Computed values

| Formula | Case | Method | Remark | Result |
|---|---|---|---|---|
| gas-phase reaction Ta((CH3)3CN)(N(CH3)2)3 → Ta((CH3)3CN)(CH3NCH2)(N(CH3)2) + HN(CH3)2 | - | optB88-vdW//PBE0-D3(BJ) | not checked against measurements | molar enthalpy of reaction at 298 K 261.0 kJ/mol |
| gas-phase reaction SiH(NMe2)3 + HF → SiF(NMe2)3 + H2 | - | ωB97M-V//PBE0-D3(BJ) | - | reaction enthalpy change, ΔH_rxn (298 K) -155.0 kJ/mol; reaction free energy at 298 K and 1 bar -149 kJ/mol; reaction free energy at 500 K and 1 bar -145 kJ/mol; reaction free energy at 700 K and 1 bar -142 kJ/mol |
| gas-phase reaction Ru(C2H5)Cp(CO) + SiH3OH → RuH(OSiH3)(C2H5)Cp(CO) | second reactant: a molecular model of a lone silanol, in its smallest model; surface modeled: silica | PBE0-D3(BJ)//ωB97X-D3(BJ) | not checked against measurements; a species has a lower, rearranged form | enthalpy change from reactants to products at 298 K 41.6 kJ/mol |
| gas-phase reaction HfCpCl3 + Si(NH2)(OSiH3)3 → Hf(NHSi(OSiH3)3)Cl3 + CpH | second reactant: a molecular model of an amino group on oxide; surface modeled: silicon oxynitride | PW6B95-D3(BJ)//ωB97X-D3(BJ) | not checked against measurements; the new group bends back onto the metal, which a surface may not allow | enthalpy change from reactants to products at 298 K 45.7 kJ/mol |
| the gas-phase reaction La(hfac)3 + H2O → La(OH)(hfac)2 + Hhfac | hfac: hexafluoroacetylacetonato | r2SCAN-D4//PBE0-D3(BJ) | not checked against measurements | reaction enthalpy change, ΔH_rxn (298 K) 90.7 kJ/mol |
| gas-phase reaction W((CH3)3CN)2(N(CH3)2)2 → WH((CH3)3CN)2(N(CH3)2) + CH3NCH2 | - | optB88-vdW//PBE0-D3(BJ) | not checked against measurements | molar enthalpy of reaction at 298 K 153.3 kJ/mol |
| the gas-phase reaction CH3CH(CH3)NCH2 → CH3CHCH2 + CH2NH | - | ωB97M(2)//PBE0-D3(BJ) | not checked against measurements | molar enthalpy of reaction at 298 K 95.7 kJ/mol |
| gas-phase reaction CH3C(O)OH + Si(OCH3)(OSiH3)3 → CH3OH + Si(OSiH3)3(OC(O)(CH3)) | second reactant: a molecular model of a methoxy group; surface modeled: silica | r2SCAN-D4//ωB97X-D3(BJ) | not checked against measurements | enthalpy change from reactants to products at 298 K 4.7 kJ/mol |
| the gas-phase reaction Al(CH3CH(CH3)O)(CH3)2 + cyclo[NHSiH2NHSiH2] → Al(cyclo[NSiH2NHSiH2])(CH3)2 + CH3CH(CH3)OH | second reactant: a molecular model of a silazane ring of two Si; surface modeled: silicon nitride | r2SCAN-D4//ωB97X-D3(BJ) | not checked against measurements; a structure keeps a stray imaginary mode | enthalpy change from reactants to products at 298 K 24.0 kJ/mol |
| gas-phase reaction ScH3 + NH3 → ScH2(NH2) + H2 | - | ωB97M-V//PBE0-D3(BJ) | not checked against measurements | reaction enthalpy change, ΔH_rxn (298 K) -116.0 kJ/mol; reaction free energy at 298 K and 1 bar -111 kJ/mol; reaction free energy at 500 K and 1 bar -109 kJ/mol; reaction free energy at 700 K and 1 bar -108 kJ/mol |
| gas-phase reaction SnCl4 + HF → SnFCl3 + HCl | - | ωB97M(2)//PBE0-D3(BJ) | not checked against measurements | reaction enthalpy change, ΔH_rxn (298 K) 28.5 kJ/mol |
| gas-phase reaction Nb(CH3O)5 → NbH(CH3O)4 + HCHO | - | r2SCAN+rVV10//PBE0-D3(BJ) | not checked against measurements | molar enthalpy of reaction at 298 K 220.9 kJ/mol |